{"formula": "a-InGaZnO4 (6.9 OH/nm²)", "case": "C atom (in C2H6AlO; bonded to 3 H and C) of the adsorbed product of the step O-AlEt2* + H2O → O-AlEt(OH)* + C2H6 (earlier: AlEt3 monomer binds at O-H and loses Et as C2H6), adsorbate coverage of 0.86 per nm²", "xc": "PBEsol ΔSCF on r2SCAN+rVV10 geometries", "remark": "not checked against measurements; one small patch, and a learned potential made the glass; the surface is metastable, as it has a lower form; the product may have lower forms", "C 1s XPS chemical shift vs. C bonded to 3 H and one C in gaseous triethylaluminium [eV]": -1.20}